Compound	Method	d(W–C) of the new bond in the first product [Å]	BO_Mayer(W–C) of the new bond in product 1	q_W (Hirshfeld, product 1) [e]	d(Al–F) of the new bond in the second product [Å]	Mayer bond order of the new Al-F bond in the second product	q_Hirshfeld(Al) in product 2 [e]
bimolecular gas-phase exchange W(CH3)F5 + Al(CH3)3 → W(CH3)2F4 + Al(CH3)2F	ωB97X-D3(BJ)	2.11	1.07	0.84	1.67	1.06	0.65